First-principles data

crystal & space group & case & method & remark & result & measured \\
\hline
monoclinic ordered BaAs₁.₅P₁.₅ & Cm, #8 & - & TPSS & doubtful: it includes the strain energy of another functional's geometry & formation energy referenced to the C2/m phases of BaP₃ and BaAs₃ 37.20 meV atom⁻¹ & - \\
D019 Co₃Pt(0001) surface & P6₃/mmc, #194 & 8.2 Å film & HSEsol & - & work function Φ 4.82 eV & - \\
tetragonal SrCoGa₅ & P4/mmm, #123 & substitutional germanium on the gallium site (12-fold site), 1 in 20 & HSE06 hybrid DFT & - & electronic density of states near the Fermi level (within about 0.4 eV) 0.299 states/eV per atom & - \\
rhombohedral ordered YTe₀.₅Se₀.₅ & R3m, #160 & substitutional phosphorus on the selenium site, 1 in 7 & DFT-LDA & doubtful: it includes the strain energy of another functional's geometry & substitution energy -0.01 eV & - \\
Mg4Pd2Ag3 & P-3m1 & (10-10) surface, 11.7 Å film & AM05 & doubtful: it includes the strain energy of another functional's geometry & surface formation energy 1.37 J m⁻² & - \\
A15 Nb3Ge & Pm-3n & - & TM & - & formation energy from the elements -0.40 eV/atom & - \\
rhombohedral IrCo₄Ni₂(112̄0) surface & R3m, #160 & 5.1 Å film & r2SCAN meta-GGA & - & work function Φ 4.50 eV & - \\
monoclinic TiS₃ & P2₁/m, #11 & substitutional manganese on the sulfur site (site 1 of 3), 1 in 24 & HSE06 hybrid DFT & doubtful & computed widest DOS gap near the Fermi level EF 0.699 eV & undoped TiS3 (P21/m): band gap = 1.3 eV \\
ErRuAuSn & I-4m2 & - & r2SCAN meta-GGA & - & net magnetic moment μ 0.77 μ_B/atom & - \\
orthorhombic CoPt₃Ni₂ & Cmmm, #65 & - & PET-OMat-S (machine-learned potential) & - & Voigt–Reuss–Hill shear modulus 89.52 GPa; modulus of elasticity (Hill average) 232.9 GPa; Poisson's ratio (Voigt–Reuss–Hill average) 0.301; longitudinal wave velocity of the polycrystalline aggregate 4.464 km/s; transverse acoustic velocity vT in polycrystalline form 2.382 km/s; Debye temperature from elastic wave velocities 333.9 K & - \\
monoclinic CaSn₂Sb₂ & P2₁/m, #11 & - & GGA-PBEsol & - & ρ 6.429 g/cc; average nearest-neighbor distance ⟨dNN⟩ 3.196 angstrom; mean separation ⟨d⟩ between antimony and its 12 closest neighbors 3.410 angstrom & - \\
3R-AgAlO₂ & - & substitutional tantalum on the silver site, 1 in 7 & MS0 & - & total spin magnetic moment of the cell 1.999 μ_B & - \\
trigonal Fr₃TeSe & P3, #143 & neutral francium vacancy (site 2 of 2), 30-atom cell & DD-r2SCANH & doubtful & total spin magnetic moment of the cell 1 μ_B & - \\
trigonal ordered Sn₀.₃₇₅Si₀.₆₂₅ & P3m1, #156 & substitutional aluminum on the tin site (next to 3 Si and 1 Sn), 16.7% Al & DFT-LDA & - & electronic density of states near the Fermi level (within about 0.4 eV) 0.197 states/eV per atom & - \\
monoclinic Ag₄Cu₅ & Cm, #8 & substitutional cobalt on the copper site (site 2 of 5), 1 in 20 & DFT-LDA & - & electronic density of states near the Fermi level (within about 0.4 eV) 0.371 states/eV per atom; electron spin polarization in an energy window around EF -19.07 %; total spin magnetic moment of the cell 1.325 μ_B; largest local magnetic moment (spin contribution) 1.332 μ_B & - \\
Ta4Co5Sb5 & I-4 & neutral Ta vacancy, 28-atom cell & r2SCAN meta-GGA & doubtful & mean radial displacement of the defect's first coordination shell (positive outward) 0.044 angstrom; max. displacement of host atoms 0.158 angstrom & - \\
hexagonal Zr₄AlN₃ & P6₃/mmc, #194 & neutral aluminum on the nitrogen site (site 2 of 2), 48-atom cell & DFT-LDA & - & electronic density of states near the Fermi level (within about 0.4 eV) 0.289 states/eV per atom & - \\
hexagonal BaGeAs(112̄0) surface & P6̄m2, #187 & 18.3 Å film & r2SCAN meta-GGA & - & work function Φ 3.24 eV & - \\
Sc2HfIn3 & P4/mmm & (101) surface, 12.2 Å film & PET-OMAD-S (machine-learned potential) & - & surface formation energy 1.42 J m⁻² & - \\
Fr5Br4I & Immm & (100) surface, 10.5 Å film & PET-MAD-S 1.6+D3(BJ) (machine-learned potential) & - & surface formation energy 0.20 J m⁻² & - \\
orthorhombic Sr₂Au₄ZnSi₃ & C222, #21 & - & HSE06 hybrid DFT & - & electronic density of states near the Fermi level (within about 0.4 eV) 0.329 states/eV per atom & - \\
Ti2InN & R3m & (11-20) surface, 7.6 Å film & HISS & - & electronic density of states near the Fermi level (within about 0.2 eV) 0.431 states/eV per atom & - \\
monoclinic Ta₂W₃S₈Se₂ & Cm, #8 & nanosheet, 1 layer & r2SCAN meta-GGA & - & ionization potential (IP) 5.84 eV & - \\
tetragonal Sr₂SnO₄ & P4₂/ncm, #138 & substitutional chromium on the tin site, 1 in 4 & HSE06 hybrid DFT & - & computed ε(lowest unoccupied) − ε(highest occupied) 2.472 eV; total spin magnetic moment of the cell 2 μ_B; largest local magnetic moment (spin contribution) 1.806 μ_B & - \\